Computed values

crystal & space group & system & method & remark & result \\
\hline
Ba4Mg5La & P4/mmm & (110) surface, 8.9 Å film & GGA-PBEsol & - & work function Φ 2.69 eV \\
Bi3Sb3Se2Te7 & Cm, No. 8 & substitutional As on the Se site (next to 1 Bi and 2 Sb), 1 out of 6 & HSE06+D3(BJ) & - & calculated largest energy gap near the Fermi level 0.380 eV; calculated HOMO-LUMO energy gap ΔE_HL 0.000 eV \\
In3Ga3Se8 & R-3m & neutral Ga-on-Se antisite (next to 1 Ga and 3 In), 28-atom cell & r²SCAN & - & average DOS within approximately ±0.4 eV of the Fermi level 0.226 states/eV per atom \\
Pd7SnP2 & Fmmm & - & PET-OMat-S (machine-learned potential) & - & B_0 147 GPa \\
Ta2Nb & P-3m1 & - & PET-MAD-S 1.6 (machine-learned potential) & - & polycrystalline shear modulus in the Voigt-Reuss-Hill approximation 26.27 GPa; modulus of elasticity (Hill average) 73.64 GPa; single-crystal elastic constant C11 166.8 GPa; single-crystal elastic constant C12 107.7 GPa; single-crystal elastic constant C13 100.0 GPa; single-crystal elastic constant C33 174.8 GPa \\
CuBC4N4 & P-43m & Cr substituting for Cu, 1 in 4 & HSE06 & - & calculated largest energy gap near the Fermi level 2.967 eV; calculated HOMO-LUMO energy gap ΔE_HL 2.967 eV; cell spin magnetic moment 5 μB; largest local spin magnetic moment μ_spin 3.450 μB \\
rhombohedral aluminium carbide & R-3m, No. 166 & substitutional Ir on the Al site (4-fold site), 1 out of 36 & TM & doubtful: it includes the strain energy of another functional's geometry & ΔE_sub 4.09 eV \\
MgTi5Ni6 & C2/m, No. 12 & neutral Mg antisite on the Ti site (site 3 of 3), relative to the pure elements, supercell of 24 atoms & LDA & doubtful: it includes the strain energy of another functional's geometry & E_f -0.22 eV \\